| Compound | Symmetry | Case | Theory | Remark | Result |
|---|---|---|---|---|---|
| β-Ga2O3 | C2/m | As on Ga's site, octahedral Ga site, neutral, 1e20 defects/cm³, axes b < c < a | r2SCAN + T-matrix and Boltzmann transport | this method missed its lab check | a-axis phonon thermal conductivity at 300 K 12.9 W/m-K; lattice contribution to the thermal conductivity along [010] at 300 K 20.3 W/m-K; lattice contribution to the thermal conductivity normal to both the a and b axes at 300 K 16.6 W/m-K |
| hydroxylated monoclinic HfO2(-111) with terminal and bridging OH densities of 2.3 and 2.3 nm⁻² respectively | - | band of the O-H stretch of hydrogen-bonded OH bonded to two Hf (one mode per cell) at the reacting site after the step OH* + EtSH → SEt* + H2O, slab model with a cell area of 1.3 nm² | r2SCAN+rVV10 | not checked against measurements; the product may have lower forms | IIR per cell (E ⊥ surface) 21 km/mol |
| bare C54-TiSi2(001) | - | MoO2Cl2 adsorbed on a full inhibitor layer of acetic acid (bound by AcOH → C2H3O2* + H*; 3.2 per nm²), less one molecule per cell,, 1.57 nm² cell, gas at 10 Pa | transition-state theory on r2SCAN+rVV10 | not checked against measurements; the slab has a lower form; with estimated vibrations | log10(θ) at adsorption-desorption equilibrium for the intact molecule, 400 °C, reactions ignored 0.0 |
| gaseous Mo(iPrCp)H2 | - | name: dihydrido(isopropylcyclopentadienyl)molybdenum | r2SCAN-D4//ωB97X-D3(BJ) | - | electronic energy difference E(doublet) − E(quartet) 0.21 eV |
| bare Co(0001) | - | Cl atom (in Cl3MoO; bonded to Mo, and to Co of the surface; one of 2 alike) of the adsorbed product of the step MoOCl4 → MoOCl3* + Cl*, coverage 1.19 per nm² | RPBE ΔSCF on r2SCAN+rVV10 geometries | not checked against measurements; the product may have lower forms | Cl 2p3/2 core-level shift (CLS) from Cl bound to Mo in gas-phase MoOCl4 after conversion to the vacuum scale by adding the adsorbate-free surface's work function -2.37 eV |
| monoclinic P21/c HfO2 with 9.38% cation-site Ba doping and 4.69% of O sites vacant for charge compensation | - | σ = 0, single SQS configuration, Hf29Ba3O61 | DFT-LDA | not checked against measurements | mean high-frequency relative permittivity 4.93 |
| the coincidence interface of NiAl(110) with N-terminated wurtzite AlN(000-1) | - | matched at 8:11 surface cells, rotated by 12.4°, AlN strained by 3.7% and -2.7% | r2SCAN+rVV10 | the same calculation in r2SCAN missed its lab check; an idealized interface; the partner is strained, as a thick film wouldn't be; a lower structure may exist | work of separation with each face keeping its interfacial atoms 4.39 J m-2 |
| cubic GaP | - | Cr at the Ga position | HSE | this method missed its lab check | most positive stable charge state 1 e |